Calculated properties

We ran PBEsol on r2SCAN geometries on W-site Si in amorphous Ta₄₀W₃₅Si₂₅ (average over sites) (remark: not checked against measurements; a learned potential made the glass; only 1 site gave a value; sites were chosen for an easy hop of the host's atom) and found that its binding energy to a neighboring W vacancy (positive = attractive) is 0.35 eV, its migration barrier into a neighboring W vacancy is 1.77 eV and its ΔQ relative to W self-diffusion (ΔEm − Eb, vacancy mechanism, Eb > 0 for attraction) is -1.31 eV. We ran RPBE on r2SCAN geometries on W-site La in amorphous W₃₉Si₂₃N₃₈ (average over sites) (remark: not checked against measurements; a learned potential made the glass; only 1 site gave a value; sites were chosen for an easy hop of the host's atom) and found that its binding energy to a neighboring W vacancy (positive = attractive) is -0.15 eV.